Simulation summary

* V2Al intermetallic [No. 136], ε_biax = -2.4% in the (001) plane: PBE DOS within ~0.4 eV of E_F 0.963 states/eV per atom, ΔE vs. the undeformed cell 15.66 meV/atom, avg. in-plane stress (+ = tension) -7.660 GPa
* tin platinum telluride (Sn4PtTe10) [No. 164], 6 GPa: LDA DOS within ~0.4 eV of E_F 0.502 states/eV per atom